DFT results

crystal & functional & height of Zr above the clean surface's top atoms [Å] & displacement of Zr from the lattice site [Å] & distance from Zr to the nearest Mo [Å] & Bader charge of Zr [e] & largest displacement of a host atom [Å] \\
\hline
Zr in place of one Mo atom 4.6 Å below the Mo(100) surface & rev-vdW-DF2 & -4.57 & 0.03 & 2.76 & 1.03 & 0.06 \\